Formula & Space group & Case & Method & Result & measured \\
\hline
Mn$_{8}$Sb$_{15}$O$_{29}$(AsO$_{4}$) & Pm, #6 & - & r2SCAN+U & bulk modulus B 47 GPa & - \\
lanthanum lutetium oxide (210) & Pnma, #62 & - & r2SCAN & γ$_{surf}$ 1.4 J m⁻² & - \\
RbZr$_{2}$OTe$_{2}$ & P-3m1, #164 & - & r2SCAN+rVV10 & specific surface energy of the easiest face in its most favourable termination 0.11 J m⁻² & - \\
Nb$_{8}$O$_{9}$N$_{7}$ (001) & Pmm2, #25 & slab: large & BEEF-vdW, on RPBE's structures & BEEF-vdW adsorption energy of CO -0.21 eV & - \\
Be$_{4}$N$_{2}$S & Fd-3m, #227 & - & HSE06 & calculated E$_{g}$^dir 4.66 eV & - \\
Be$_{2}$GeO$_{4}$ & P-1, #2 & N dopant on an O site (N$_\text{O}$) & r2SCAN, against HSE06's band edges & defect donor level below the conduction band edge 5.24 eV; energy of the defect's acceptor level (E$_{VBM}$ = 0) 2.24 eV; N defect level depth (deepest level) 2.24 eV & - \\
Sr$_{16}$AuZr$_{7}$O$_{32}$ & P-1, #2 & - & r2SCAN0 & mean atomic volume 15 Å³/atom & - \\
NaTcO$_{3}$ & P2$_{1}$/m, #11 & - & r2SCAN & mean atomic volume 11 Å³/atom & - \\
indium vanadate-V (010) & - & another cut & r2SCAN+rVV10 & γ$_{surf}$ 0.9 J m⁻² & - \\
Mn$_{15}$RuN$_{16}$ & Im-3m, #229 & - & r2SCAN & enthalpy of formation -0.5 eV per atom & - \\
Ba12PbZn12ZrS28 & I4/m & (100) surface & r2SCAN & γ$_{surf}$ 0.6 J m⁻² & - \\
LiBeB$_{5}$As & Cmce, #64 & - & r2SCAN+rVV10 & enthalpy of formation -0.3 eV per atom & - \\
Ag8MnGa7O8SeS7 & P1 & - & r2SCAN & shear modulus G 15 GPa; elastic modulus 40 GPa & - \\
Bi$_{4}$Ti$_{12}$N$_{9}$ & C2/m, #12 & - & r2SCAN & mean atomic volume 15 Å³/atom & - \\
B$_{2}$TeF$_{6}$ & P3$_{1}$21, #152 & - & r2SCAN+rVV10 & mean atomic volume 18 Å³/atom & - \\
FeSn$_{3}$ & Cmce, #64 & - & r2SCAN & mean atomic volume 23 Å³/atom & - \\
Li$_{6}$MgHf$_{2}$Zr$_{2}$N$_{8}$ & R-3m, #166 & - & r2SCAN & bulk modulus B 153 GPa & - \\
LaPt$_{6}$ & R-3m, #166 & - & r2SCAN+rVV10 & enthalpy of formation -0.6 eV per atom & - \\
Ca$_{2}$NiHfO$_{6}$ (11-2) & P2$_{1}$/c, #14 & no spin & r2SCAN & ionization potential (IP) 5.9 eV & - \\
Ra$_{2}$OsO$_{6}$ & Pnnm, #58 & - & r2SCAN & shear modulus G 34 GPa; elastic modulus 89 GPa & - \\
SrSmInSeS$_{3}$ & Pnma, #62 & - & r2SCAN+rVV10 & ρ 5.23 g/cm³; signed distance to the hull of all other phases (positive above) 40 meV per atom & - \\
ordered Sr$_{0.75}$Ca$_{2.25}$N$_{2}$ & R-3, #148 & - & r2SCAN+U & ρ 3.12 g/cm³; signed distance to the hull of all other phases (positive above) 16 meV per atom & - \\
potassium tetrasilicate & R3m, #160 & - & r2SCAN & ρ 2.06 g/cm³; signed distance to the hull of all other phases (positive above) 56 meV per atom; cohesive energy 5.85 eV per atom & K2Si4O9 (phase not stated): density = 2.335 g/cm³ \\
RaSiSe$_{3}$ (001) & Pnma, #62 & - & r2SCAN & ionization potential (IP) 5.1 eV & - \\
H$_{2}$SiCO & Pnma, #62 & - & HSE06 & calculated band-gap energy 6.1 eV & - \\
RePt$_{6}$Ge & Fm-3m, #225 & - & r2SCAN & ρ 19.50 g/cm³; cohesive energy 5.73 eV per atom; total DOS at the Fermi energy 0.836 per eV per atom & - \\
NiMo$_{2}$O$_{7}$ & P2$_{1}$2$_{1}$2, #18 & element: O & r2SCAN+U & surface V_O formation energy 2.75 eV & - \\
Sr5Ta6O20 & Cm & - & HSE06 & calculated band-gap energy 3.9 eV & - \\
La$_{3}$AsSe$_{3}$ & R3c, #161 & - & DD-r2SCANH with spin-orbit coupling & calculated band-gap energy 1.6 eV & - \\
RaSn$_{2}$Se$_{5}$ (110) & Pbam, #55 & - & r2SCAN+rVV10 & ionization potential (IP) 4.9 eV & - \\
Y2Zn3N4 & P21/m & - & r2SCAN & mean atomic volume 13 Å³/atom & - \\
NbGaSb & P4/nmm, #129 & - & HSE06 & calculated band-gap energy 0.0 eV & - \\